Simulation summary

formula; symmetry; case; method; result
BaAuO2; P63/mmc; (11-20) surface, 8.4 Å film; r2SCAN+D3(BJ); E_vac − E_F 4.60 eV
Ba2Ti6O13; C2/m; Y at the Ti position (site 3 of 3), 1 in 12; HSE12; density of states within about 0.4 eV of the Fermi energy 0.065 states/eV per atom